DFT results

[r2SCAN+rVV10] TbPuPBr2 in P3m1: mean Bader charge (Tb) = 1.75 e, mean Bader charge (Pu) = 1.52 e, mean Bader charge (P) = -1.84 e, mean Bader charge (Br) = -0.71 e
[r2SCAN+rVV10] cubic Au₃HfTe₄ in P4̄3m, #215: bulk modulus = 32 GPa
[r2SCAN+rVV10] trigonal PbYSbI₂ in P3m1, #156: electron density of states mass = 3.7 m_e, effective density of conduction states at 300 K = 1.8e+20 per cm³, distance to the next conduction band = 1.19 eV, hole mass = 0.51 m_e, hole density of states mass = 0.48 m_e, effective density of valence states at 300 K = 8.2e+18 per cm³
[DFT-r2SCAN] NaMgRhH6 in F-43m: distance to the next valence band = 0.00 eV